amorphous SiO2 with 4.1 OH/nm², full inhibitor layer of isopropanol (bound by iPrOH → C3H7O* + H*, opening a bond of the surface), 1.45 nm² cell, 1.4 molecules per nm² by r2SCAN+rVV10 (remark: this method missed its lab check on layers' densities and losses; one more molecule would fit; one patch of a glass that a learned potential made; sensitive to the site; the layer with a gap isn't in its best packing; the slab has a lower form; this layer may not form) → adsorption reaction energy of the weakest-bound molecule in the layer (negative = exothermic) -2.05 eV